- silanol-terminated SiO2(101) in the α-cristobalite structure, α_OH = 4.9 OH/nm² (single silanols only), reaction O-H* + Hf(NEtMe)4 → O-Hf(NEtMe)3* + HNEtMe (first ligand exchange), 1.63 nm² cell: RPBE//r²SCAN+rVV10 (remark: r2SCAN+rVV10 missed its lab check on barriers; a barrierless path may exist; a lower path may exist; other bonds change too) E_a,rev (from adsorbed products) 1.24 eV, overall energy barrier including desorption (largest rise from any state to a later one) 0.64 eV
- bare m-HfO2(-111) surface, C atom (bonded to 3 H and In, and to Hf of the surface) of intact adsorbed InMe3, coverage 0.76 per nm²: r²SCAN on r²SCAN+rVV10 geometries Bader effective charge of carbon in the ground state -0.53 e, atoms-in-molecules (AIM) charge on C with the core vacancy present and its charge counted -1.24 e, change in adsorbate Bader electron population from the ground state to the core-hole state (overestimates electron transfer) 0.18